Calculated properties

formula  space group  method  result
Mg1 Pd4 Y1 Zn2  R-3m  DFT (r2SCAN)  energy width ΔE of the hyperbolic window 0.00 eV; average imaginary part of the interband relative permittivity (800–2500 nm) 29
Ag1 Al1 P2 Se6  C2  r2SCAN+rVV10  phosphorus electric field gradient (V_zz) -0.099 ×10²¹ V/m²; electric field gradient asymmetry η at the phosphorus nucleus 0.86
Ni12 Sb3 Zn1  P4/mmm  DFT (r2SCAN)  zinc electric field gradient (V_zz) 1.03 ×10²¹ V/m²; electric field gradient asymmetry η at the zinc nucleus 0.00; magnitude of e²qQ/h at the Zn site 3.04 MHz; highest zero-field quadrupole resonance frequency of the Zn nuclei 0.913 MHz
Rb2CaPuO6  Fm-3m  hybrid DFT (HSE06)  computed energy band gap 2.43 eV
Fe2 K1 S3  Cmcm  DFT (r2SCAN)  electron DOS effective mass 13 m0; conduction-band effective DOS at room temperature 1.1e+21 cm^-3; gap to the next-higher conduction band in the same spin channel 0.00 eV; effective mass of a hole (m*_h) 3.7 m0; density of states effective mass of holes 5.5 m0; valence-band effective DOS at room temperature 3.2e+20 cm^-3
Ga1 Ni1 Pt1 Ti1  F-43m  DFT (r2SCAN)  average net Bader charge per Ti atom 1.53 e; average net Bader charge per Ni atom -0.38 e; average net Bader charge per Pt atom -1.53 e; average net Bader charge per Ga atom 0.39 e
Cs1 H1 Rb2 Te1  P4/mmm  r2SCAN+rVV10  tellurium 5s occupation number per atom 1.8; occupied Te 5s band centre relative to the VBM -8.95 eV; tellurium 5p occupation number per atom 5.3; occupied Te 5p band centre relative to the VBM -0.48 eV
B4 Ir5 Pu2  Fmmm  DFT (r2SCAN)  density of states at the Fermi level 0.42 per eV per atom
Bi3 La1 Te6  P21/m  r2SCAN+rVV10 shifted to the HSE06 gap  refractive index in the long-wavelength limit 3.95; optical dielectric constant 15.6; index of refraction at 589 nm 5.61; long-wavelength Δn 0.185; 589 nm birefringence 0.560; photon energy at which the direct absorption coefficient reaches 1 μm⁻¹ 1.32 eV
MgInSn  P2/m  DFT (r2SCAN)  ω_p 8.15 eV; rms band velocity at the Fermi level 12.6 ×10⁵ m/s; product of resistivity and mean free path 9.79 ×10⁻¹⁶ Ω m²; smallest intraband plasma frequency 7.45 eV; largest intraband plasma frequency 8.55 eV; ρλ product along the best axis 8.93 ×10⁻¹⁶ Ω m²
Ac1 Li2 Rb1 Sb2  P-3m1  hybrid DFT (HSE06)  computed direct band gap 1.70 eV; computed SOC-corrected band gap 1.08 eV; computed direct band gap with SOC 1.46 eV
Tl3CrNp2Te6  C2/m  r2SCAN+rVV10  volume per atom 33.3 Å³/atom
Ca3AuSb2  Pnma  r2SCAN+rVV10  net spin moment 0.15 Bohr magnetons per atom
Ge1 Rb1 Te3 Tm1  P21/m  r2SCAN+rVV10  conduction-band effective mass 0.34 m0
Ir1 Ni1 Ta1 V1  Pmmm  DFT (r2SCAN)  ratio of absorption cross-section to particle volume for a small sphere suspended in water at wavelengths of 400 to 700 nm 11 μm²/μm³; ratio of absorption cross-section to particle volume for a small sphere suspended in water at wavelengths of 700 to 1350 nm 3.9 μm²/μm³
B3 Co10 Ge1  Fm-3m  DFT (r2SCAN)  PDOS(E_F) of cobalt 3d orbitals per eV per atom of Co 1.39; PDOS(E_F) of germanium 4s orbitals per eV per atom of Ge 0.074; PDOS(E_F) of germanium 4p orbitals per eV per atom of Ge 0.17; PDOS(E_F) of boron 2p orbitals per eV per atom of B 0.14
C1 Fe3 V3  Fd-3m  DFT (r2SCAN)  site-projected magnetic moment of V -0.60 μ_B; site-projected magnetic moment of C 0.10 μ_B
LaRhAl4  Pmma  DFT (r2SCAN)  R at λ = 450 nm 57 %; R at λ = 550 nm 58 %; R at λ = 633 nm 58 %; R at λ = 650 nm 58 %
Au2 Ba1 O4  I41/a  DFT (r2SCAN)  shear modulus 34.0 GPa; Young's modulus of elasticity 91.9 GPa; Poisson's ratio σ 0.35; mass density 9.19 g/cm3; bulk modulus B 98.2 GPa; universal anisotropy 1.5
Ba1 Cu2 Se4 Si1  I222  r2SCAN+rVV10  barium 5p occupation number per atom 6.0; occupied Ba 5p band centre relative to the VBM -13.65 eV; copper 3d occupation number per atom 9.8; occupied Cu 3d band centre relative to the VBM -2.22 eV; silicon 3p occupation number per atom 2.3; selenium 4p occupation number per atom 4.8
Bi1 Y5  Cmmm  DFT (r2SCAN)  ω_p 2.54 eV; rms band velocity at the Fermi level 3.02 ×10⁵ m/s; product of resistivity and mean free path 24.4 ×10⁻¹⁶ Ω m²; smallest intraband plasma frequency 2.35 eV; largest intraband plasma frequency 2.83 eV; ρλ product along the best axis 19.5 ×10⁻¹⁶ Ω m²
Ga4 Ru2 Zr3  C2/m  DFT (r2SCAN)  elastic modulus c46 11.0 GPa
Ir1 Mn2 Pt5  Pbam  DFT (r2SCAN)  site-projected magnetic moment of Mn 3.99 μ_B
Au1 Ba2 Ga3 Ge4  P-4m2  DFT (r2SCAN)  volume per atom 22.8 Å³/atom